Computed values

[r²SCAN] non-crystalline InGaZnO4 formed by cooling at 270 kelvin per picosecond, In atom (bonded to 5 O; 3.58 Å from the defect) at an O vacancy holding one H (charge -1; as H on metal; the missing O was bonded to 2 In and 1 Ga; nearest metals In at 1.8 Å, Ga at 2.1 Å, In at 2.4 Å, In at 3.5 Å and Ga at 3.5 Å) (remark: such values missed their lab check, which had only other elements; a learned potential made the glass; it may ionize in a larger cell; metals trap two of the electrons, and in HSE06 such forms are almost never as stable as charge +1): quadrupole coupling C_Q of ¹¹⁵In = 211 MHz, field-gradient asymmetry η = 0.39